Within PBE, Mg2Zn2HF7 (Cm) is found to have an energy of mixing from MgZnF4 and MgZnH4 in the P-421m structure of -22.27 meV/atom.